At the DFT (PBE) level, a Sc atom occupying an Al lattice site (Sc_Al) in rhombohedral perovskite lanthanum aluminium oxide (1 in 8) (remark: doubtful: it includes the strain energy of another functional's geometry) shows a substitution energy of -0.82 eV.